DFT results

At the r2SCAN level, a (11-20)-oriented surface of rhombohedral RuCoNi2 [R-3m, No. 166] (3.8 Å film) (remark: doubtful) shows an E_vac − EF of 4.28 eV.
At the OFR2 level, the neutral Sn vacancy (V_Sn) (site 2 of 3) in hexagonal SrNb6Sn6 [P6/mmm, No. 191] (26-atom cell) shows a density of states within about 0.4 eV of the Fermi energy of 0.685 states/eV per atom.
According to r²SCAN+SOC, a neutral Te antisite on the Ge site (Te_Ge) in tetragonal Ba2GeTe2F2 [P-4m2, No. 115] (28-atom cell, from the pure elements) has a formation enthalpy of 0.36 eV.
At the r2SCAN level, orthorhombic SrCrMn2F8 [Cmmm, No. 65] (remark: not the ground state) shows an E_f of -3.12 eV per atom.